| formula | space group | system | method | remark | result |
|---|---|---|---|---|---|
| β-Si₃N₄ | P6₃/m, #176 | substitutional Pd on the Si site, net spin 2 μB at charge -2 and 1 μB at charge -3 | r2SCAN + one-dimensional multiphonon theory with HSE06 coupling | one vibration describes it poorly; other routes probably dominate; such values missed their lab check badly, and real capture can be far faster | hole capture cross-section σp at 300 K via direct multiphonon emission, defect charge q = -3 before capture 1.1e-19 cm² |
| ZnGaInO₄ | P2/m, #10 | interstitial Ga, with its cations ordered, net spin 1 μB at charge +2 and 0 μB at charge +1, in a metastable form at charge +2 | HSE06 + one-dimensional multiphonon theory | one charge is never the lowest (negative U); the same atoms are lower as another defect; near or past the s-wave limit, so it only shows fast capture; such values missed their lab check badly, and real capture can be far faster | direct MPE electron capture cross section at 300 K (initial charge +2) 4.7e-12 cm²; direct MPE electron capture cross section at 150 K (initial charge +2) 1e-11 cm²; direct MPE electron capture cross section at 450 K (initial charge +2) 2.9e-12 cm²; direct multiphonon electron capture coefficient at 300 K for the defect in charge state +2 0.00011 cm³/s; Ea of the electron capture cross section around 300 K, defect initially in charge state +2 -0.03 eV |
| Si | - | C-vacancy complex, net spin 1 μB at charge -1 and 0 μB at charge -2 | DD-r2SCAN + one-dimensional multiphonon theory with HSE06 coupling | the spin is unsure; a lower electronic state was found; such values missed their lab check badly, and real capture can be far faster | direct MPE electron capture cross section at 300 K (initial charge -1) 1e-16 cm² |
| GaN | - | Ga vacancy neighboring substitutional Mn on the Ga site, net spin 4 μB at charge +1 and 5 μB at charge 0 | HSE06 + one-dimensional multiphonon theory | the spin is unsure; a lower electronic state was found; from an extrapolated curve; such values missed their lab check badly, and real capture can be far faster | hole capture cross-section σp at 300 K via direct multiphonon emission, defect charge q = 0 before capture 1e-14 cm²; hole capture cross-section σp at 150 K via direct multiphonon emission, defect charge q = 0 before capture 1.3e-14 cm²; hole capture cross-section σp at 450 K via direct multiphonon emission, defect charge q = 0 before capture 9.8e-15 cm²; hole trapping coefficient at 300 K via direct multiphonon emission, trap charge state 0 prior to capture 1e-07 cm³/s; Ea(σp) near 300 K, q = 0 before capture -0.01 eV |
| polar orthorhombic HfO₂ | Pca2₁, #29 | substitutional Lu on the Hf site, net spin 1 μB at charge 0 and 0 μB at charge -1 | r2SCAN + one-dimensional multiphonon theory with HSE06 coupling | the same atoms are lower as another defect; from an extrapolated curve; near or past the s-wave limit, so it only shows fast capture; such values missed their lab check badly, and real capture can be far faster | hole capture cross-section σp at 300 K via direct multiphonon emission, defect charge q = -1 before capture 8.7e-16 cm² |
| 4H-SiC | P6₃mc, #186 | C vacancy neighboring substitutional Ti on the Si site, on the hexagonal site of C and the quasi-cubic site of Si, net spin 1 μB at charge -1 and 0 μB at charge -2 | HSE06 + one-dimensional multiphonon theory | depends on where the coupling is taken; such values missed their lab check badly, and real capture can be far faster | direct MPE electron capture cross section at 300 K (initial charge -1) 9.7e-19 cm²; direct MPE electron capture cross section at 150 K (initial charge -1) 2.3e-19 cm²; direct MPE electron capture cross section at 450 K (initial charge -1) 2e-18 cm²; direct multiphonon electron capture coefficient at 300 K for the defect in charge state -1 1.9e-11 cm³/s; Ea of the electron capture cross section around 300 K, defect initially in charge state -1 0.05 eV |
| GaAs | - | substitutional Ni on the Ga site, net spin 2 μB at charge -1 and 1 μB at charge -2 | HISS + one-dimensional multiphonon theory with HSE06 coupling | other routes probably dominate; such values missed their lab check badly, and real capture can be far faster | direct MPE electron capture cross section at 300 K (initial charge -1) 1.5e-20 cm² |
| wurtzite ZnO | P63mc | N on O's site, net spin 1 μB at charge 0 and 0 μB at charge -1 | r2SCAN + one-dimensional multiphonon theory with HSE06 coupling | this level is far from its measurements; such values missed their lab check badly, and real capture can be far faster | direct MPE electron capture cross section at 300 K (initial charge 0) 2.9e-17 cm² |
| MgO | - | substitutional P on the O site, net spin 1 μB at charge +4 and 0 μB at charge +3 | HISS + one-dimensional multiphonon theory with HSE06 coupling | it has rearranged away from the named sites; one charge is never the lowest (negative U); an unsure charge correction; the repulsion is overstated; such values missed their lab check badly, and real capture can be far faster | hole capture cross-section σp at 300 K via direct multiphonon emission, defect charge q = +3 before capture 7.8e-24 cm² |
| monoclinic ZrO₂ | - | substitutional Cr on the Zr site, net spin 2 μB at charge 0 and 3 μB at charge -1 | HISS + one-dimensional multiphonon theory with HSE06 coupling | the host also self-traps holes; near or past the s-wave limit, so it only shows fast capture; depends on where the coupling is taken; such values missed their lab check badly, and real capture can be far faster | hole capture cross-section σp at 300 K via direct multiphonon emission, defect charge q = -1 before capture 1e-14 cm² |
| beta-Ga₂O₃ | - | substitutional As on the O site, on the O site with 4 Ga neighbours at a mean 2.01 Å, net spin 1 μB at charge +4 and 0 μB at charge +3 | r2SCAN + one-dimensional multiphonon theory with HSE06 coupling | it has rearranged away from the named sites; one charge is never the lowest (negative U); an unsure charge correction; one vibration describes it poorly; other routes probably dominate; such values missed their lab check badly, and real capture can be far faster | direct MPE electron capture cross section at 300 K (initial charge +4) 2.7e-16 cm² |
| diamond-cubic Ge | Fd-3m | Ir on Ge's site, net spin 0 μB at charge +1 and 1 μB at charge 0 | DD-r2SCAN + one-dimensional multiphonon theory with HSE06 coupling | from an extrapolated curve; other routes probably dominate; such values missed their lab check badly, and real capture can be far faster | hole capture cross-section σp at 300 K via direct multiphonon emission, defect charge q = 0 before capture 4.1e-16 cm² |
| quartz (SiO₂) | P3₂21, #154 | substitutional N on the O site, net spin 2 μB at charge +1 and 1 μB at charge 0 | HSE06 + one-dimensional multiphonon theory | such values missed their lab check badly, and real capture can be far faster | hole capture cross-section σp at 300 K via direct multiphonon emission, defect charge q = 0 before capture 3.5e-15 cm²; hole capture cross-section σp at 150 K via direct multiphonon emission, defect charge q = 0 before capture 5.4e-15 cm²; hole capture cross-section σp at 450 K via direct multiphonon emission, defect charge q = 0 before capture 2.6e-15 cm²; hole trapping coefficient at 300 K via direct multiphonon emission, trap charge state 0 prior to capture 2e-08 cm³/s; Ea(σp) near 300 K, q = 0 before capture -0.02 eV |
| AlN | - | N on the Al site, net spin 1 μB at charge -1 and 2 μB at charge -2 | r2SCAN + one-dimensional multiphonon theory with HSE06 coupling | the carrier changes its orbital on the way; one vibration describes it poorly; such values missed their lab check badly, and real capture can be far faster | direct MPE electron capture cross section at 300 K (initial charge -1) 2e-19 cm² |
| ordered Hf₀.₅Zr₀.₅O₂ | Pc, #7 | substitutional Cu on the Hf site, net spin 3 μB at charge +2 and 4 μB at charge +1, in a metastable form at charge +1 | DD-r2SCAN + one-dimensional multiphonon theory with HSE06 coupling | the same atoms are lower as another defect; one charge is never the lowest (negative U); the host also self-traps holes; such values missed their lab check badly, and real capture can be far faster | hole capture cross-section σp at 300 K via direct multiphonon emission, defect charge q = +1 before capture 3.3e-17 cm² |
| alpha-Al₂O₃ | R3̄c, #167 | Rh interstitial, net spin 0 μB at charge +3 and 1 μB at charge +2, in a metastable form at charge +2 | HISS + one-dimensional multiphonon theory with HSE06 coupling | from an extrapolated curve; other routes probably dominate; such values missed their lab check badly, and real capture can be far faster | direct MPE electron capture cross section at 300 K (initial charge +3) 1.9e-24 cm² |